{"compound": "amorphous In-Ga oxide (In:Ga = 1:5)", "system": "Ga atom (bonded to 5 O at 1.83 to 2.17 Å), defect-free, quenched sample 7", "method": "r²SCAN with semicore states", "remark": "such values missed their lab check; a learned potential made the glass", "⁷¹Ga quadrupolar coupling constant C_Q [MHz]": 21.4}
{"compound": "non-crystalline Ga-Zn oxide of metal composition Ga:Zn = 2:1", "system": "Ga atom (bonded to 5 O; 2.75 Å from the defect) at interstitial H (charge -1; as H on metal; nearest metals Ga at 1.5 Å, Ga at 2.6 Å, Ga at 2.8 Å, Ga at 3.1 Å and Zn at 3.1 Å)", "method": "HSE06 on r²SCAN geometries", "remark": "such values missed their lab check; a learned potential made the glass; usually not the lowest form at this charge; includes a lasting rearrangement of the glass", "⁷¹Ga quadrupolar coupling constant C_Q [MHz]": 15.3}